First-principles data

compound & symmetry & system & theory & remark & result \\
\hline
Zn4SnSiO8 & F-43m & +2.4% shear strain between [110] and [001] & PBEsol & - & strain energy 1.248 meV per atom; shear stress τ 1.557 GPa \\
tetragonal W$_2$Al & P4$_2$/mnm & +1% biaxial strain in (110), no Poisson relaxation & PET-OMat-S (machine-learned potential) & - & strain energy 5.127 meV per atom; mean biaxial stress (tension positive) 5.251 GPa \\
corundum-type Cr$_2$O$_3$ & - & under uniaxial strain of +0.75% in the [11$\bar{2}$0] direction & CHGNet 0.3.0 (machine-learned potential) & - & strain energy 0.283 meV per atom; uniaxial normal stress (compression negative) 1.170 GPa \\
tetragonal MnFe$_2$CoNi$_8$ & P4/mmm & under uniaxial strain of -3% in the [001] direction & PET-OMat-S (machine-learned potential) & - & strain energy 4.667 meV per atom; uniaxial normal stress (compression negative) -4.296 GPa \\
orthorhombic RuNiGe$_2$ & Pmn2$_1$ & -3% biaxial strain in (010), no Poisson relaxation & PBEsol & - & strain energy 32.30 meV per atom; mean biaxial stress (tension positive) -13.09 GPa \\
monoclinic Ba$_2$BiTaO$_6$ & - & under biaxial strain of -1% in the (100) plane & PBEsol & - & strain energy 3.080 meV per atom; mean biaxial stress (tension positive) -2.981 GPa \\
hexagonal ordered W$_{0.75}$Mo$_{0.25}$Se$_2$ & P$\bar{6}$m2 & under biaxial strain of -2% in the (0001) plane & GFN1-xTB (tight binding) & - & strain energy 9.304 meV per atom; mean biaxial stress (tension positive) -4.054 GPa \\
orthorhombic SrAl$_2$HfO$_6$ & Imm2 & under biaxial strain of +1% in the (100) plane & PET-OMat-S (machine-learned potential) & - & strain energy 2.554 meV per atom; mean biaxial stress (tension positive) 3.719 GPa \\
rhombohedral KBiTe$_2$ & R$\bar{3}$m & +1.6% biaxial strain in (0001), no Poisson relaxation & SevenNet-l3i5 (machine-learned potential) & - & strain energy 3.400 meV per atom; mean biaxial stress (tension positive) 0.868 GPa \\
rhombohedral LiNbO$_3$ & R3c & uniaxial strain ∥ [11$\bar{2}$0]: -1.5%, transverse dimensions constant & PBE & - & strain energy 1.443 meV per atom; uniaxial normal stress (compression negative) -2.903 GPa \\
Au4PbSnP4 & Amm2 & -1.5% biaxial strain in the (001) plane & r2SCAN & - & strain energy 5.602 meV per atom; mean biaxial stress (tension positive) -2.986 GPa \\
TaWAl10 & P312 & +1.2% uniaxial strain along [11-20] & r2SCAN & - & strain energy 1.504 meV per atom; uniaxial normal stress (compression negative) 2.521 GPa \\
monoclinic ordered W$_{0.25}$Mo$_{0.75}$S$_2$ & Cm & under uniaxial strain of +2% in the [010] direction & PET-OMAD-S+D3(BJ) (machine-learned potential) & - & strain energy 4.406 meV per atom; uniaxial normal stress (compression negative) 4.353 GPa \\
cubic WO$_3$ & Pm$\bar{3}$m & uniaxial strain ∥ [111]: +3%, transverse dimensions constant & PET-MAD-S 1.6 (machine-learned potential) & - & strain energy 11.26 meV per atom; uniaxial normal stress (compression negative) 8.780 GPa \\
triclinic Li$_2$ZnTiH$_8$ & P$\bar{1}$ & under uniaxial strain of -3% in the [001] direction & PET-OMat-S (machine-learned potential) & doubtful: it relaxed to a cell whose proportions differ from the given one's by over 8% & strain energy -0.344 meV per atom; uniaxial normal stress (compression negative) -0.546 GPa \\
rock-salt SrTe & - & under uniaxial strain of +1.2% in the [001] direction & PBE & - & strain energy 1.111 meV per atom; uniaxial normal stress (compression negative) 0.805 GPa \\
orthorhombic NbW$_4$ & Fmmm & under uniaxial strain of -2% in the [010] direction & PET-OMat-S (machine-learned potential) & - & strain energy 6.219 meV per atom; uniaxial normal stress (compression negative) -6.088 GPa \\
monoclinic InGa$_4$AlSb$_6$ & Cm & under biaxial strain of -1.5% in the (001) plane & PBE & - & strain energy 3.783 meV per atom; mean biaxial stress (tension positive) -1.281 GPa \\
rhombohedral AgAl & R$\bar{3}$m & under uniaxial strain of +2.4% in the [0001] direction & SevenNet-0 (machine-learned potential) & - & strain energy 2.784 meV per atom; uniaxial normal stress (compression negative) 2.091 GPa \\
tetragonal ordered Ga$_{0.5}$Al$_{0.5}$P & P$\bar{4}$m2 & under biaxial strain of +2% in the (001) plane & LDA & - & strain energy 6.632 meV per atom; mean biaxial stress (tension positive) 2.589 GPa \\
CuPt-ordered InP$_{0.5}$As$_{0.5}$ & R3m & under biaxial strain of -2% in the (0001) plane & PBEsol & - & strain energy 9.441 meV per atom; mean biaxial stress (tension positive) -2.722 GPa \\
Ge3Si & C2/m & +0.8% biaxial strain in the (100) plane & PET-OMAD-S (machine-learned potential) & - & strain energy 1.376 meV per atom; mean biaxial stress (tension positive) 1.233 GPa \\
monoclinic Ta$_3$VO$_{10}$ & Pm & under biaxial strain of +1.5% in the (100) plane & r2SCAN & - & strain energy 8.201 meV per atom; mean biaxial stress (tension positive) 6.350 GPa \\
monoclinic ZrPtS$_4$ & P2/m & under biaxial strain of +0.8% in the (100) plane & PBE+D3(BJ)-ATM & - & strain energy 1.100 meV per atom; mean biaxial stress (tension positive) 1.089 GPa \\
tetragonal ordered RbCl$_{0.5}$Br$_{0.5}$ & P4/mmm & +3% biaxial strain in (001), no Poisson relaxation & PBE & - & strain energy 7.227 meV per atom; mean biaxial stress (tension positive) 1.060 GPa \\
monoclinic Hg$_6$S$_2$SeTe$_3$ & Cm & under biaxial strain of +1% in the (001) plane & LDA & - & strain energy 1.053 meV per atom; mean biaxial stress (tension positive) 0.586 GPa \\
Si clathrate VIII & - & under uniaxial strain of +1.2% in the [001] direction & GFN1-xTB (tight binding) & - & strain energy 0.957 meV per atom; uniaxial normal stress (compression negative) 1.064 GPa \\
PbO & - & 2D sheet, +2% uniaxial strain along the shortest lattice vector, other dimensions fixed & rev-vdW-DF2 & - & strain energy 2.329 meV per atom; in-plane uniaxial stress (+ tensile, − compressive) 1.051 N/m \\
cubic C & Fd$\bar{3}$m & under biaxial strain of +2% in the (110) plane & PBEsol+D3(BJ) & - & strain energy 16.15 meV per atom; mean biaxial stress (tension positive) 23.51 GPa \\
orthorhombic K$_2$NiAs$_2$ & Cmcm & under biaxial strain of -1.2% in the (100) plane & LDA & - & strain energy 1.342 meV per atom; mean biaxial stress (tension positive) -0.617 GPa \\
tetragonal Tl$_2$CdGeTe$_4$ & I$\bar{4}$2m & under uniaxial strain of +2% in the [001] direction & PBE & - & strain energy 1.717 meV per atom; uniaxial normal stress (compression negative) 0.814 GPa \\
Bi$_2$S$_3$ & - & 2D sheet, uniaxial Δa/a$_0$ = +6%, with a the shortest lattice vector & PBE & - & strain energy 19.86 meV per atom; in-plane uniaxial stress (+ tensile, − compressive) 3.685 N/m \\